{"formula": "rhombohedral BeGeAs₂", "sg": "#160", "case": "arsenic-site tellurium (next to 1 Be and 3 Ge), substituted fraction x = 1/14", "xc": "LDA", "unit-cell edge length a [angstrom]": 3.817, "unit cell dimension c [angstrom]": 18.65, "mean dopant-site bond length (CN = 4) [angstrom]": 2.610, "ΔV/V (per-atom volumes) [%]": 2.283}
{"formula": "monoclinic NiAl₃ (nickel trialuminide)", "sg": "#12", "case": "(010) surface, d_slab = 4.2 Å", "xc": "PBEsol", "E_vac − E_F [eV]": 4.5}
{"formula": "δ-titanium dihydride", "sg": "#225", "case": "(110) surface, d_slab = 7.8 Å", "xc": "PBE", "N(E) within ~0.2 eV of E_F [states/eV per atom]": 0.504}
{"formula": "tetragonal NaYAgIn", "sg": "#99", "case": "(110) surface, d_slab = 7.7 Å", "xc": "LDA", "calculated band gap E_g [eV]": 0.0}
{"formula": "monoclinic Ga₃Al₂P₅", "sg": "#8", "xc": "HSE06@PBE", "calculated largest energy gap near the Fermi level [eV]": 2.232, "calculated energy gap between occupied and unoccupied states [eV]": 2.232}
{"formula": "rhombohedral Li₂ZrTeO₆", "sg": "#146", "case": "neutral tellurium antisite on the lithium site (site 2 of 2), 40-atom cell, chemical potentials of the pure elements", "xc": "MACE-MPA-0 (machine-learned potential)", "formation enthalpy [eV]": 6.3}
{"formula": "WGeSi", "sg": "I4mm", "case": "(100) surface, 4.9 Å film", "xc": "PBEsol", "surface formation energy [J m⁻²]": 2.4}
{"formula": "cubic LiBeIrCu", "sg": "#216", "case": "copper-site platinum, substituted fraction x = 1/8", "xc": "RPBE", "N(E) within ~0.4 eV of E_F [states/eV per atom]": 0.294}
{"formula": "InGaSSe", "sg": "P-6m2", "xc": "r²SCAN0", "calculated largest energy gap near the Fermi level [eV]": 2.612, "calculated energy gap between occupied and unoccupied states [eV]": 2.612}
{"formula": "rhombohedral GeCr₂SiSe₆", "sg": "#146", "case": "2D slab, layer count 2", "xc": "LDA", "largest local spin magnetic moment μ_spin [Bohr magnetons]": 2.821}
{"formula": "monoclinic SnSi₅C₆", "sg": "#8", "case": "silicon-site boron (site 3 of 5), substituted fraction x = 1/10", "xc": "MACE-MPA-0+D3(BJ) (machine-learned potential)", "substitution energy E_sub [eV]": 1.6}
{"formula": "hexagonal PtSn", "case": "(101̄0) surface, d_slab = 7.1 Å", "xc": "r²SCAN", "N(E) within ~0.2 eV of E_F [states/eV per atom]": 0.458}
{"formula": "GaAl2SbAs2", "sg": "I-4m2", "case": "(100) surface, 6.3 Å film", "xc": "PET-OMat-S (machine-learned potential)", "surface formation energy [J m⁻²]": 0.6}
{"formula": "β1-NiZn", "case": "(110) surface, d_slab = 9.4 Å", "xc": "PBE", "N(E) within ~0.2 eV of E_F [states/eV per atom]": 0.381}
{"formula": "hexagonal ThCo₂", "sg": "#191", "xc": "r²SCAN", "average volume per atom [A^3/atom]": 18}
{"formula": "tetragonal Pb₂AlNbO₆", "sg": "#123", "case": "oxygen-site fluorine (next to 2 Al), F doping level: 16.7%", "xc": "PBE", "remark": "doubtful", "net μ_spin per cell [Bohr magnetons]": 0.004, "largest local spin magnetic moment μ_spin [Bohr magnetons]": 0.002}
{"formula": "rhombohedral K₄ZnAsP", "sg": "#160", "case": "zinc-site lithium, substituted fraction x = 1/4", "xc": "PBEsol", "unit-cell edge length a [angstrom]": 5.596, "unit cell dimension c [angstrom]": 26.64, "mean dopant-site bond length (CN = 2) [angstrom]": 2.360, "ΔV/V (per-atom volumes) [%]": 0.755}
{"formula": "monoclinic CaSb₂ (calcium diantimonide)", "sg": "#11", "case": "antimony-site germanium (6-fold site), substituted fraction x = 1/16", "xc": "PET-OMat-S (machine-learned potential)", "substitution energy E_sub [eV]": 0.3}
{"formula": "tetragonal CoSi₂ (cobalt disilicide)", "sg": "#139", "case": "silicon-site nickel, 1-in-16 doping, with -0.8% equibiaxial strain parallel to (001)", "xc": "PBE", "N(E) within ~0.4 eV of E_F [states/eV per atom]": 0.425}
{"formula": "Sb (elemental antimony)", "case": "(0001) surface slab, around 15 angstroms thick, outermost antimony swapped out for bismuth", "xc": "LDA", "E_vac − E_F [eV]": 4.0}
{"formula": "trigonal CdNiS₂", "sg": "#156", "xc": "PET-OMat-S (machine-learned potential)", "E_form [eV/atom]": -0.3}
{"formula": "cubic LiPtAl₂", "sg": "#225", "case": "neutral aluminum antisite on the lithium site, 32-atom cell, chemical potentials of the pure elements", "xc": "PBEsol", "remark": "doubtful", "formation enthalpy [eV]": 1.9}
{"formula": "6H-zinc(II) sulfide", "case": "(101̄0) surface, d_slab = 10.9 Å", "xc": "HSE06@PBE", "calculated minimum direct band gap [eV]": 2.143, "experimental value": "bulk ZnS (6H, P63mc): band gap = 3.84 eV"}
{"formula": "monoclinic KRbCu₂Cl₃Br₃", "sg": "#8", "xc": "PBEsol", "calculated band gap E_g [eV]": 0.0}
{"formula": "trigonal SnGe₃", "sg": "#164", "case": "(101̄0) surface, 10.8-Å-thick slab passivated with hydrogen", "xc": "r²SCAN+D3(BJ)-ATM", "remark": "doubtful: it includes the strain energy of another functional's geometry", "surface energy referenced to the bulk and molecular H₂ [J m⁻²]": 0.360}
{"formula": "trigonal GeSi₃C₃Sn", "sg": "#156", "xc": "RPBE", "N(E) within ~0.4 eV of E_F [states/eV per atom]": 0.124}
{"formula": "tetragonal HfThSi₂O₈", "sg": "#119", "xc": "r²SCAN", "directional harmonic mean hole mass ⟨1/m_h*⟩⁻¹ [mₑ]": 1.241, "maximum phonon frequency at Γ (simulation cell) [cm^-1]": 1009}
{"formula": "Sn3SSe5", "sg": "P3m1", "case": "Cl substituting for S, 1 in 4", "xc": "PBE+D3(BJ)", "unit-cell edge length a [angstrom]": 3.818, "unit cell dimension c [angstrom]": 18.08, "mean dopant-site bond length (CN = 3) [angstrom]": 2.804, "ΔV/V (per-atom volumes) [%]": 0.604}
{"formula": "orthorhombic OsRuB₄", "sg": "#25", "case": "(110) surface, d_slab = 9.7 Å", "xc": "vdW-DF", "calculated band gap E_g [eV]": 0.0}
{"formula": "trigonal Cd₂HgS₂Se", "sg": "#156", "case": "(112̄0) surface, d_slab = 8.5 Å", "xc": "HSE06@PBE", "ionization potential (IP) [eV]": 6.4}
{"formula": "orthorhombic VNbS₄", "sg": "#65", "case": "(100) surface, d_slab = 16.4 Å", "xc": "PBE", "remark": "doubtful: it includes the strain energy of another functional's geometry", "surface formation energy [J m⁻²]": 0.3}
{"formula": "trigonal Mg₄GeSiO₈", "sg": "#156", "case": "neutral oxygen vacancy (site 3 of 4), 28-atom cell, chemical potentials of the pure elements", "xc": "PBEsol", "formation enthalpy [eV]": 4.1}